DFT results

Crystal, Symmetry, Method, Remark, "E_mix (ref. ZnIn2Te4 and ZnGa2Te4, both I-4) [meV per atom]"
ZnInGaTe4, C2, PBEsol+D3(BJ), doubtful: it includes the strain energy of another functional's geometry, 0.402